First-principles data

Pb(111) on Hf-ended SrHfO3(101) (orthorhombic perovskite structure) was studied in r2SCAN+rVV10, where its interfacial distance equals 2.57 Å.

the andalusite-type Al2SiO5(001)–Pt(111) interface was studied in r2SCAN+rVV10, where its interfacial distance equals 1.97 Å.